DFT results

We ran r²SCAN+rVV10 on a 2-atom Sb cluster on TiN(111), with a full layer of F in the places of the next N (lowest form found, unreacted with the surface) (remark: this method missed its lab check; an idealized termination) and found that its cluster binding energy per atom with respect to atoms in vacuum (> 0 if bound) is 1.55 eV.
When oxygen interstitial defect in amorphous In-Ga-Zn oxide of metal composition In:Ga:Zn = 2:1:3 (site-averaged) is calculated with HISS + transition-state theory with r²SCAN prefactors (remark: a learned potential made the glass; not checked against measurements; it may sooner change its charge at most sites; a lower hop is often missed), the log₁₀(k/s⁻¹) for lowest-barrier transfer of the O–O bond to a new O pair, q = 0, 100 °C is -11.7, the log₁₀(k/s⁻¹) for lowest-barrier transfer of the O–O bond to a new O pair, q = 0, 250 °C is -4.5 and the log₁₀(k/s⁻¹) for lowest-barrier transfer of the O–O bond to a new O pair, q = 0, 400 °C is -0.5.
We ran PBEsol ΔSCF on r²SCAN+rVV10 geometries on an N atom (in C8H19N2Ta; bonded to C and Ta) of the adsorbed product of the step O-H* + O-Ta(NtBu)(NEt2)2* → (O)2Ta(NtBu)(NEt2)* + HNEt2 (earlier: Ta(NtBu)(NEt2)3 binds at O-H and loses NEt2 as HNEt2) on amorphous InGaZnO4 with 6.9 OH per nm² (coverage 0.86 per nm²) (remark: its lab check passed, but had no case like this; one small patch, and a learned potential made the glass; the surface is metastable, as it has a lower form; the product may have lower forms) and found that its BE(N 1s) relative to E<sub>vac</sub> of the surface prior to adsorption (single-line experimental calibration) is 400.98 eV.
We ran PBEsol ΔSCF on r²SCAN+rVV10 geometries on a surface O atom (bonded to 3 Hf, and to W of the adsorbate; 0.8 Å below the adsorbate-free surface's top heavy atom) beside the adsorbed product of the step WF6 → WF5* + F* on clean (-111)-oriented monoclinic HfO<sub>2</sub> surface (0.76 nm⁻² coverage) (remark: its lab check passed, but had no case like this; the product may have lower forms) and found that its BE(O 1s) relative to E<sub>vac</sub> of the surface prior to adsorption (single-line experimental calibration) is 536.66 eV and its O 1s core-level shift with respect to the substrate line is 1.01 eV.
When the reaction Ir(EtCp)(chd)* + O* → Ir(chd)* + cyclo[C(CH2CH3)(O)CHCHCHCH]* on Ir(100) (chd: 1,3-cyclohexadiene) is calculated with harmonic transition-state theory on rev-vdW-DF2 (remark: this method missed its lab check on barriers; DFT didn't follow the whole path), the log10 of the site-normalized backward rate constant in s⁻¹ at unit coverages, 300 °C is -19.2.
We ran rev-vdW-DF2 on CH<sub>3</sub>* → CH<sub>2</sub>* + H* on the Mo/Si-terminated (110) surface of tetragonal MoSi<sub>2</sub> (remark: not checked against measurements) and found that its ΔE<sub>rxn</sub> (species adsorbed separately) is -0.06 eV.
When hexagonal InN (P63mc) in which C substitutes for 1.39% of the In (dopant concentration 4.5×10²⁰ cm⁻³) (neutral dopants repeated periodically, r2SCAN lattice constants of the undoped host, site symmetry m (C<sub>s</sub>), SOC neglected) is calculated with TASK on r²SCAN geometries (remark: not checked against measurements), the E<sub>F</sub> relative to the CB edge (undoped host, rigid bands, equal number of added electrons) is 1.173 eV and the Fermi-level density of states N(E<sub>F</sub>) for the same number of electrons in rigid host bands is 9.7e+20 per eV per cm³.
When a C atom (in C3H9Si; bonded to 3 H and Si; one of 3 alike) of the adsorbed product of the step O-H* + SiMe3(NMe2) → O-SiMe3* + HNMe2 on hydroxylated wurtzite ZnO(10-10), with 3.0 terminal OH, 3.0 bridging OH and 3.0 H2O per nm² (coverage 0.75 per nm²) is calculated with PBEsol ΔSCF on r²SCAN+rVV10 geometries (remark: not checked against measurements; the product may have lower forms), the C 1s CLS (reference: C bonded to 3 H and 1 Si in gaseous TMSDMA) is -1.13 eV.
When polar orthorhombic (Pca21) HfO2 with Gd on 12.5% of the cation sites and compensating vacancies on 3.12% of the O sites ((111) film at -2% biaxial strain, one quasi-random Hf28Gd4O62 cell, lowest unconstrained path found for polarization reversal in 32 formula units) is calculated with r²SCAN+rVV10 (remark: 4f levels left out), the volume per cation at the transition state is 33.46 Å³ and the calculated E<sub>g</sub> (at the transition state) is 4.06 eV.
We ran r²SCAN with HSE06 band edges on a tungsten-on-gallium substitution in Ga<sub>3</sub>AlP<sub>4</sub> (space group P-43m) (atomically ordered alloy, each species in equilibrium with its pure elemental phase) (remark: not checked against measurements) and found that its formation energy for E<sub>F</sub> in the middle of the band gap is 3.17 eV and its most stable charge state with the Fermi level at midgap is 1 e.
We ran PBEsol on diffusion of the pair of substitutional Al and a vacancy on Ti sites along the (131) twin boundary in C54 TiSi2 (in the a<b<c setting) (remark: not checked against measurements; a path might leave an antisite behind; a lower path may exist) and found that its migration activation energy E<sub>a</sub>,m parallel to [10-1] is 3.71 eV, its E<sub>m</sub> (in-plane, ⊥ [10-1]) is 4.82 eV, its minimum migration barrier over directions, relative to the bulk value is -0.52 eV and its migration barrier in the easiest direction minus the bulk's, plus the segregation energy is -2.08 eV.
We ran TASK on r²SCAN geometries on heavily oxygen-doped GaP (F-43m, 1.5×10²¹ dopant atoms/cm³ on 6.25% of the phosphorus sites) (neutral dopants in a periodic supercell, undoped r2SCAN lattice parameters, without SOC) (remark: not checked against measurements) and found that its shift upon doping of the lowest component of the split minority-spin CBM is -0.708 eV, its spectral weight w of the lowest-lying sublevel of the minority-spin conduction-band edge is 11 %, its ΔE on doping, 2nd-lowest split CBM level (minority spin) is 0.130 eV and its host CBM character of the second-lowest CBM-derived minority-spin level is 82 %.
We ran r²SCAN+rVV10 on a Si atom (in C6H14NSi; bonded to N, and to 3 Pd of the surface) of reacted SiH3(NiPr2) (split into C6H14NSi (on Pd) and 3 × H (on Pd)) on bare Pd(111) (coverage 0.95 per nm²) (remark: other products may be lower) and found that its d(Si–N) is 1.69 Å, its minimum Si–Pd bond distance to the substrate is 2.25 Å, its maximum bond length r<sub>max</sub>(Si–Pd_surf) is 2.26 Å and its Δz above the uppermost heavy atom of the adsorbate-free surface is 1.6 Å.
When zinc blende Al0.75Sc0.25N with As on 8.33% of the anion sites (stress-free, one quasi-random Al36Sc12N44As4 cell) is calculated with HSE06 on r²SCAN+rVV10 geometries (remark: not checked against measurements), the E<sub>VBM</sub> − E<sub>VBM</sub>(wurtzite), aligned at the anions is -0.14 eV and the CBO with respect to the wurtzite phase (anion-aligned, positive if higher than in wurtzite) is -0.16 eV.
When an In atom (bonded to 6 O; 3.71 Å from the defect) at an O vacancy holding one H (charge -1; as H on metal; the missing O was bonded to 2 In, 1 Ga and 1 Zn; nearest metals Zn at 2.0 Å, In at 2.2 Å, In at 2.3 Å, Ga at 2.5 Å and Ga at 3.3 Å) in non-crystalline In–Ga–Zn oxide with [In]:[Ga]:[Zn] = 4:1:1 is calculated with r2SCAN (remark: such values missed their lab check, which had only other elements; a learned potential made the glass; it may ionize in a larger cell; metals trap two of the electrons, and in HSE06 such forms are almost never as stable as charge +1), the ¹¹⁵In quadrupolar coupling constant C_Q is 165 MHz and the η (EFG) is 0.85.
When a pair made of an oxygen-on-nitrogen substitution and a lithium-on-gallium substitution in GaN (gallium(III) nitride) (charge 0, spin 1/2, about Cs symmetry, nucleus: N with 4 Ga at 1.95 to 1.96 Å, 2.99 Å from the atom with the most spin, mean of 2 alike) is calculated with HSE06, the principal component of A(¹⁴N) with the smallest absolute value is 1.41 MHz, the ¹⁴N HFC principal value A<sub>ii</sub> (second largest in magnitude) is 1.45 MHz, the principal ¹⁴N hyperfine coupling constant of largest magnitude is 9.01 MHz and the core-polarization correction to the ¹⁴N Fermi-contact hyperfine coupling is -2.42 MHz.